Calculated properties

SiClI3 adsorbed on Co/Si-terminated CoSi2(110) was studied in rev-vdW-DF2 (remark: this method missed its lab check on binding energies), where its harmonic free energy of adsorption at 10 Pa (200 °C) equals 0.20 eV, its harmonic free energy of adsorption at 10 Pa (300 °C) equals 0.46 eV and its harmonic free energy of adsorption at 10 Pa (400 °C) equals 0.73 eV.